Calculated properties

| Compound | Case | Functional | Remark | Result |
|---|---|---|---|---|
| rutile SnO₂ | F at an interstitial site | HSE06 | the guest may have taken a host atom's site | F–Sn nearest-neighbour bond length for charge +1 2.16 Å |
| romarchite (SnO) | F at an interstitial site | HSE06 | - | F–Sn nearest-neighbour bond length for charge +1 1.94 Å; F–Sn nearest-neighbour bond length for charge -1 2.40 Å |